Calculated properties

Compound & Case & Method & Remark & Result \\
\hline
OH-terminated α-cristobalite SiO₂(101) with 4.9 OH nm⁻² as single silanols & reaction In-O-H* + SiCl4 → In-O-SiCl3* + HCl (next cycle's ligand exchange; following O-H* + InMe3 → O-InMe2* + CH4 and then O-InMe2* + H2O → O-InMe(OH)* + CH4 and then O-InMe(OH)* + H2O → O-In(OH)2* + CH4; the grafted In is bonded to one O and one OH of the surface), computational cell spanning 1.63 nm^2 & transition-state theory on r2SCAN+rVV10 & this method missed its lab check on barriers; a lower path may exist; other bonds change too; the starting surface has a lower form & log10 of the rate constant of crossing the barrier in s⁻¹ (from an intermediate, 300 °C) 3.0; log10 of the rate constant of crossing the barrier in s⁻¹ (from an intermediate, 400 °C) 4.4 \\
Ge(100)-(2×1), with one H on each dimer atom & etch step (*Ge)2(*GeH)GeH + H2O(g) → (*Ge)2GeH(OH) + *GeH2 (H2O breaking the Ge-Ge dimer bond), 1.28 nm² cell & transition-state theory on HSE06-D3(BJ)//r2SCAN+rVV10 with a ωB97M-V cluster correction & r2SCAN+rVV10 missed its lab check on barriers & log10 of the rate constant of crossing the barrier in s⁻¹ (from the adsorbed state, 25 °C) -13.1; log10 of the rate constant of crossing the barrier in s⁻¹ (from the adsorbed state, 250 °C) -2.5 \\
(0001) surface of β-Si₃N₄ with 6.0 NH₂ nm⁻² and 6.0 NH nm⁻² & etch step (*N)2(*NH)Si(NH2) + HF(g) + MeOH(g) → (*N)2(*NH)SiF + CH3OH(g) + NH3(g) (HF replacing NH2, with MeOH as the proton's relay), in-plane supercell area: 1.50 nm2 & transition-state theory on r2SCAN+rVV10 & this method missed its lab check on barriers; other bonds change too & log10 of the rate constant of crossing the barrier in s⁻¹ (from the adsorbed state, 25 °C) -7.6; log10 of the rate constant of crossing the barrier in s⁻¹ (from the adsorbed state, 250 °C) 1.3; log10 of the rate constant of crossing the barrier in s⁻¹ (from the adsorbed state, 600 °C) 6.1 \\